DFT results

We ran hybrid DFT (HSE06) on a nitrogen antisite on the silicon site (NSi) in β-trisilicon tetranitride (net magnetization 0 μB (q = -3), 1 μB (q = -4), metastable geometry for q = -3) (remark: a lower electronic state was found; one charge is never the lowest (negative U); the same atoms are lower as another defect; an unsure charge correction; one vibration describes it poorly; from an extrapolated curve; such values missed their lab check) and found that its HR factor, q = -4, starting at the q = -3 geometry is 65.